Simulation summary

Ba2MgH6 in P-3m1 (gap: G0W0, wavelength: 589, thickness: 500) was studied in r²SCAN, where its theoretical Kane energy at the minimum direct band gap equals 0.00 eV.

Within Boltzmann equation in r2SCAN, with Sn's mass set to 72.6, Ca3SnN3 in R-3 (temperature: 300, mass of: Sn, mass: 72.6) is found to have a wave-like tunneling fraction of the lattice thermal conductivity at 300 K from the Boltzmann transport equation in r2SCAN with the mass of one element altered of 9.25 %, a four-phonon contribution to the total scattering rate of heat-carrying phonons at 300 K with one element's mass modified (BTE, r2SCAN) of 6.6 %, a mean free path Λ_50 at which the normalized cumulative κ_lat reaches 0.5 (r²SCAN BTE, one element's mass modified, T = 300 K) of 51.7 nm, a κ_L along a at 300 K (BTE, r2SCAN, one element's mass modified) of 4.78 W/m-K, a κ_L along b at 300 K (r2SCAN, phonon BTE, modified mass for one element) of 4.78 W/m-K and a phonon thermal conductivity in the c direction at 300 K from the BTE with r2SCAN force constants and one element assigned a different mass of 3.52 W/m-K.